We ran rev-vdW-DF2 on SiH3N(CH3)2 adsorbed on Si-terminated TaSi2(10-12) precovered with 7.9 Cl per nm² (1.53 nm² cell) (remark: the surface itself rearranges; the layer rearranges into a higher form than its reference, and a lower one may exist; an adsorbed state may be short-lived; it may split as it lands; the layer has a lower arrangement that the search missed; may include a further rebuilding of the surface) and found that its max. Si-H bond length (adsorbate) is 1.82 Å.